First-principles data

According to PET-OMat-S+D3(BJ) (machine-learned potential), Te at the As position in As1 In1 in P3m1, no. 156 (1 in 18) has a substitution energy of -0.14 eV.
At the DFT (r2SCAN) level, Se at the As position in As1 Ga1 In1 P1 in I212121, no. 24 (1 in 8) shows a substitution energy of 0.50 eV.
At the DFT (LDA) level, Cd substituting for Zn in defect chalcopyrite ZnGa2S4 in I-4 (1 in 5) (remark: doubtful: it includes the strain energy of another functional's geometry) shows a substitution energy of 0.50 eV.
According to DFT (PBE), P substituting for C (site 4 of 6) in SnSi5C6 in Cm (1 in 12) has a substitution energy of 2.52 eV.
At the PBEsol+D3(BJ) level, S at the N position (site 1 of 2) in beta-Si3N4 (1 in 16) (remark: doubtful: it includes the strain energy of another functional's geometry) shows a substitution energy of 4.76 eV.
At the MACE-MPA-0+D3(BJ) (machine-learned potential) level, P at the Se position in Hf1 S5 Se1 Sn2 in P3m1, no. 156 (1 in 4) shows a substitution energy of 1.58 eV.
According to DFT (LDA), As substituting for S in Hf2ZrS2Se4 in Cm (1 in 6) (remark: doubtful: it includes the strain energy of another functional's geometry) has a substitution energy of 2.36 eV.
At the SevenNet-0 (machine-learned potential) level, Li at the Mg position in Ga2 Mg1 O4 in I41/amd, no. 141 (1 in 4) shows a substitution energy of 2.86 eV.
According to DFT (r2SCAN), In at the Zn position (site 1 of 2) in 4H-ZnS (1 in 16) has a substitution energy of 2.15 eV.
At the MACE-MPA-0 (machine-learned potential) level, Hg at the In position in Ga2 In1 N3 in P3m1, no. 156 (1 in 4) shows a substitution energy of 3.01 eV.
At the LAK level, Sb at the Sn position in Mg2 N4 Si1 Sn1 in I-4, no. 82 (1 in 4) (remark: doubtful: it includes the strain energy of another functional's geometry) shows a substitution energy of 2.41 eV.
According to DFT (r2SCAN), Al substituting for Si (site 2 of 3) in TaSiC2 in P3m1 (1 in 12) has a substitution energy of 0.45 eV.
At the PET-OMat-S (machine-learned potential) level, Al substituting for Ge (site 5 of 7) in SiGe7 in P3m1 (1 in 28) shows a substitution energy of 0.28 eV.
According to PET-MAD-S 1.6 (machine-learned potential), Nb at the Ta position in Pb1 Ta3 in Pm-3n, no. 223 (1 in 24) has a substitution energy of -0.23 eV.
At the TPSS level, Pb at the Sb position (site 2 of 2) in Bi1 Pt1 Sb1 in R3, no. 146 (1 in 8) (remark: doubtful: it includes the strain energy of another functional's geometry) shows a substitution energy of 0.66 eV.
At the DFT (PBEsol) level, Sb at the Sn position in Ge1 O8 Si2 Sn1 in Immm, no. 71 (1 in 4) shows a substitution energy of 2.41 eV.
According to PBE+D3, Cl at the O position (site 2 of 3) in theta-Al2O3 (1 in 18) (remark: doubtful: it includes the strain energy of another functional's geometry) has a substitution energy of 7.50 eV.
At the DFT (PBEsol) level, Ga at the Bi position (site 2 of 2) in a sheet of Bi2 Sb1 Sc1 Te6 (1 in 4) shows a substitution energy of 0.37 eV.
At the DFT (r2SCAN) level, Te at the Sb position in Al1 In1 Sb2 in I-42d, no. 122 (1 in 16) (remark: doubtful: it includes the strain energy of another functional's geometry) shows a substitution energy of 0.21 eV.
According to DFT (PBEsol), Br at the Te position in As2 Cu2 Mg3 Te1 in P4/mmm, no. 123 (1 in 4) has a substitution energy of -0.59 eV.
At the DFT (PBEsol) level, Zr at the Ta position in Nb1 O5 Ta1 in Pm, no. 6 (1 in 4) (remark: doubtful) shows a substitution energy of 0.75 eV.
At the PET-OMat-S (machine-learned potential) level, Se at the Te position (next to 3 Sb) in Ge1 Sb2 Te4 in R3m, no. 160 (1 in 16) (remark: doubtful: it includes the strain energy of another functional's geometry) shows a substitution energy of -0.12 eV.
At the DFT (r2SCAN) level, C at the N position (next to 3 Hf and 3 Zr) in Hf1 N4 Zr3 in P-6m2, no. 187 (1 in 16) (remark: doubtful) shows a substitution energy of 1.98 eV.
At the DFT (PBE) level, Ga at the Si position (site 4 of 6) in Ge1 Si11 in P1, no. 1 (1 in 33) shows a substitution energy of 0.70 eV.